Simulation summary

monoclinic MgSiAsP (space group #9), valence-band holes by HSE06 + spin-orbit coupling => highest power factor normalised by the relaxation time at 300 K 25 ×10¹⁰ W/(m K² s), highest power factor normalised by the relaxation time at 600 K 51 ×10¹⁰ W/(m K² s), highest power factor normalised by the relaxation time at 900 K 63 ×10¹⁰ W/(m K² s)
Y2MgPtO6 (space group P21/c), holes by r²SCAN + spin-orbit coupling => highest power factor normalised by the relaxation time at 300 K 5.7 ×10¹⁰ W/(m K² s), highest power factor normalised by the relaxation time at 600 K 10 ×10¹⁰ W/(m K² s), highest power factor normalised by the relaxation time at 900 K 11 ×10¹⁰ W/(m K² s)
Sr3SnTe4 (space group P4/mmm), holes by HSE06 + spin-orbit coupling => highest power factor normalised by the relaxation time at 300 K 28 ×10¹⁰ W/(m K² s), highest power factor normalised by the relaxation time at 600 K 44 ×10¹⁰ W/(m K² s), highest power factor normalised by the relaxation time at 900 K 56 ×10¹⁰ W/(m K² s)
triclinic Ge5Si11 (space group #1), valence-band holes by r²SCAN + spin-orbit coupling (remark: The undoped crystal's own electrons and holes change the coefficient by 10 μV/K or more up to 10¹⁹ per cm³ at 900 K, and the second set's often at heavier doping and lower temperature too. Those values hang on the gap, and on giving electrons and holes the same relaxation time. r2SCAN usually makes a gap too narrow. HSE06 gives these bands a gap of 1.03 eV) => highest power factor normalised by the relaxation time at 300 K 12 ×10¹⁰ W/(m K² s), highest power factor normalised by the relaxation time at 600 K 34 ×10¹⁰ W/(m K² s), highest power factor normalised by the relaxation time at 900 K 56 ×10¹⁰ W/(m K² s)
monoclinic Cu2HgGeSe3S (space group #8), electron transport by HSE06 + spin-orbit coupling => highest power factor normalised by the relaxation time at 300 K 1.8 ×10¹⁰ W/(m K² s), highest power factor normalised by the relaxation time at 600 K 7.3 ×10¹⁰ W/(m K² s), highest power factor normalised by the relaxation time at 900 K 16 ×10¹⁰ W/(m K² s)
cubic Mg6HfO8 (space group #225), electron transport by r²SCAN + spin-orbit coupling => highest power factor normalised by the relaxation time at 300 K 2.6 ×10¹⁰ W/(m K² s), highest power factor normalised by the relaxation time at 600 K 7.0 ×10¹⁰ W/(m K² s), highest power factor normalised by the relaxation time at 900 K 13 ×10¹⁰ W/(m K² s)
BaGa2Se4 (space group Cccm), holes by HSE06 + spin-orbit coupling => highest power factor normalised by the relaxation time at 300 K 8.7 ×10¹⁰ W/(m K² s), highest power factor normalised by the relaxation time at 600 K 23 ×10¹⁰ W/(m K² s), highest power factor normalised by the relaxation time at 900 K 34 ×10¹⁰ W/(m K² s)
rhombohedral ScIr3Si7 (space group #167), electron transport by HSE06 + spin-orbit coupling => highest power factor normalised by the relaxation time at 300 K 10 ×10¹⁰ W/(m K² s), highest power factor normalised by the relaxation time at 600 K 26 ×10¹⁰ W/(m K² s), highest power factor normalised by the relaxation time at 900 K 33 ×10¹⁰ W/(m K² s)
hexagonal BaAgSb (space group #194), electron transport by r²SCAN + spin-orbit coupling (remark: The undoped crystal's own electrons and holes change the coefficient by 10 μV/K or more up to 10¹⁸ per cm³ at 300 K, up to 10¹⁹ at 600 K and up to 10²⁰ at 900 K, and the second set's often at heavier doping and lower temperature too. Those values, of which some even have their sign reversed, hang on the gap, and on giving electrons and holes the same relaxation time. r2SCAN usually makes a gap too narrow. HSE06 gives these bands a gap of 0.33 eV) => (PF/τ)_max (600 K, abs(S) ≥ 100 μV/K) 36 ×10¹⁰ W/(m K² s)
hexagonal BaCaAs2 (space group #189), valence-band holes by HSE06 + spin-orbit coupling => highest power factor normalised by the relaxation time at 300 K 3.8 ×10¹⁰ W/(m K² s), highest power factor normalised by the relaxation time at 600 K 12 ×10¹⁰ W/(m K² s), highest power factor normalised by the relaxation time at 900 K 20 ×10¹⁰ W/(m K² s)
orthorhombic CuGaTeSe (space group #24), valence-band holes by HSE06 + spin-orbit coupling => (PF/τ)_max (300 K, abs(S) ≥ 100 μV/K) 5.3 ×10¹⁰ W/(m K² s), (PF/τ)_max (600 K, abs(S) ≥ 100 μV/K) 21 ×10¹⁰ W/(m K² s)
monoclinic Ge7Si9 (space group #6), valence-band holes by HSE06 + spin-orbit coupling => highest power factor normalised by the relaxation time at 300 K 8.3 ×10¹⁰ W/(m K² s), highest power factor normalised by the relaxation time at 600 K 27 ×10¹⁰ W/(m K² s), highest power factor normalised by the relaxation time at 900 K 48 ×10¹⁰ W/(m K² s)
monoclinic AsSe2 (space group #12), electron transport by HSE06 + spin-orbit coupling => (PF/τ)_max (300 K, abs(S) ≥ 100 μV/K) 5.4 ×10¹⁰ W/(m K² s), (PF/τ)_max (600 K, abs(S) ≥ 100 μV/K) 17 ×10¹⁰ W/(m K² s)
orthorhombic BiZnInS4 (space group #74), valence-band holes by r²SCAN + spin-orbit coupling (remark: The undoped crystal's own electrons and holes change the coefficient by 10 μV/K or more up to 10¹⁹ per cm³ at 900 K, and the second set's often at heavier doping and lower temperature too. Those values hang on the gap, and on giving electrons and holes the same relaxation time. r2SCAN usually makes a gap too narrow. HSE06 gives these bands a gap of 1.20 eV) => highest power factor normalised by the relaxation time at 300 K 27 ×10¹⁰ W/(m K² s), highest power factor normalised by the relaxation time at 600 K 50 ×10¹⁰ W/(m K² s), highest power factor normalised by the relaxation time at 900 K 65 ×10¹⁰ W/(m K² s)
Y2AlF9 (space group P-3m1), electrons by HSE06 + spin-orbit coupling => highest power factor normalised by the relaxation time at 300 K 3.3 ×10¹⁰ W/(m K² s), highest power factor normalised by the relaxation time at 600 K 9.6 ×10¹⁰ W/(m K² s), highest power factor normalised by the relaxation time at 900 K 18 ×10¹⁰ W/(m K² s)
hexagonal dilithium peroxide, valence-band holes by HSE06 + spin-orbit coupling => highest power factor normalised by the relaxation time at 300 K 26 ×10¹⁰ W/(m K² s), highest power factor normalised by the relaxation time at 600 K 53 ×10¹⁰ W/(m K² s), highest power factor normalised by the relaxation time at 900 K 71 ×10¹⁰ W/(m K² s)
monoclinic bismuth(III) telluride (space group #12), electron transport by HSE06 + spin-orbit coupling => highest power factor normalised by the relaxation time at 300 K 6.9 ×10¹⁰ W/(m K² s), highest power factor normalised by the relaxation time at 600 K 15 ×10¹⁰ W/(m K² s), highest power factor normalised by the relaxation time at 900 K 18 ×10¹⁰ W/(m K² s)
trigonal LN, valence-band holes by HSE06 + spin-orbit coupling => highest power factor normalised by the relaxation time at 300 K 26 ×10¹⁰ W/(m K² s), highest power factor normalised by the relaxation time at 600 K 40 ×10¹⁰ W/(m K² s), highest power factor normalised by the relaxation time at 900 K 44 ×10¹⁰ W/(m K² s)
orthorhombic KSc2F7 (space group #65), electron transport by r²SCAN + spin-orbit coupling => highest power factor normalised by the relaxation time at 300 K 9.3 ×10¹⁰ W/(m K² s), highest power factor normalised by the relaxation time at 600 K 23 ×10¹⁰ W/(m K² s), highest power factor normalised by the relaxation time at 900 K 36 ×10¹⁰ W/(m K² s)
monoclinic YCrO4F (space group #12), electron transport by r²SCAN + spin-orbit coupling => highest power factor normalised by the relaxation time at 300 K 5.7 ×10¹⁰ W/(m K² s), highest power factor normalised by the relaxation time at 600 K 12 ×10¹⁰ W/(m K² s), highest power factor normalised by the relaxation time at 900 K 15 ×10¹⁰ W/(m K² s)
chalcopyrite ZnGeSb2, electron transport by r²SCAN + spin-orbit coupling (remark: The undoped crystal's own electrons and holes change the coefficient by 10 μV/K or more up to 10¹⁸ per cm³ at 300 K, up to 10¹⁹ at 600 K and up to 10²⁰ at 900 K, and the second set's often at heavier doping and lower temperature too. Those values hang on the gap, and on giving electrons and holes the same relaxation time. r2SCAN usually makes a gap too narrow. HSE06 gives these bands a gap of 0.47 eV) => highest power factor normalised by the relaxation time at 300 K 13 ×10¹⁰ W/(m K² s), highest power factor normalised by the relaxation time at 600 K 45 ×10¹⁰ W/(m K² s), highest power factor normalised by the relaxation time at 900 K 80 ×10¹⁰ W/(m K² s)
tetragonal MgGeSb2 (space group #122), electron transport by HSE06 + spin-orbit coupling => highest power factor normalised by the relaxation time at 300 K 20 ×10¹⁰ W/(m K² s), highest power factor normalised by the relaxation time at 600 K 52 ×10¹⁰ W/(m K² s), highest power factor normalised by the relaxation time at 900 K 76 ×10¹⁰ W/(m K² s)
trigonal potassium hexacyanoplatinate (space group #162), valence-band holes by HSE06 + spin-orbit coupling (remark: The holes are so heavy that they may hop rather than move in bands, which the calculation assumes) => highest power factor normalised by the relaxation time at 300 K 2.2 ×10¹⁰ W/(m K² s), highest power factor normalised by the relaxation time at 600 K 1.3 ×10¹⁰ W/(m K² s), highest power factor normalised by the relaxation time at 900 K 1.2 ×10¹⁰ W/(m K² s)
Zn3BeS4 (space group R3m), holes by HSE06 + spin-orbit coupling => (PF/τ)_max (600 K, abs(S) ≥ 100 μV/K) 22 ×10¹⁰ W/(m K² s)